Within HSE, an O vacancy with added N near the interface of amorphous Al2O3 on bixbyite In2O3(001) (4.7 Å into the bixbyite In2O3 from interface 1) (remark: one site in one model; one charge is only metastable; the passivant doesn't stay bonded at the defect; the defect moves or rebonds away from this site; includes a wider rearrangement of the stack; this method missed its lab check) is found to have an E(+5/+4) − EV in bixbyite In2O3 of -0.21 eV. Within LAK on r2SCAN geometries, Zn2SnO4 (P4122) with Hf on 12.5% of the Sn sites (1.5×10²¹ cm⁻³) (periodic array of neutral dopants, at the undoped r2SCAN lattice, no spin-orbit coupling) (remark: not checked against measurements) is found to have a number of free carriers per dopant atom in the host bands of 0.00.